DFT results

With HISS, we obtain for regular aluminum-oxygen bond near the interface of amorphous Al$_2$O$_3$ on amorphous InGaZnO$_4$ (0.3 Å into the amorphous InGaZnO4 from interface 1, total charge 0, reaction: among the atoms of Al-O + H2, a step that breaks In-O, Zn-O, Zn-O and H-H and forms Zn-O, Zn-H, Zn-O and O-H) (remark: one path at one site in one model; not checked against measurements) a relative energy of the initial state (zero: separated neutral site and H$_2$ gas molecule) of 0.38 eV and an E$_{FS}$ relative to neutral site + H$_2$(g) of 1.29 eV.